DFT results

crystal, system, theory, remark, average length of the stretching bonds [angstrom], bond-projected interatomic force constant in Cartesian coordinates [eV/Å²]
"silylated α-cristobalite SiO₂(101) (OSiMe3 coverage 2.4 nm⁻², OH coverage 2.4 nm⁻²)", "band of the antisymmetric Si-C stretch of CH3 bonded to Si (mixed with the rock of CH3 bonded to Si; motion of the slab's own bonds; one mode per cell) at the reacting site before the step O-H* + HfCl4 → O-HfCl3* + HCl, supercell cross-section 1.6 nm²", r²SCAN+rVV10, one of several forms of this termination, 1.859, 15.2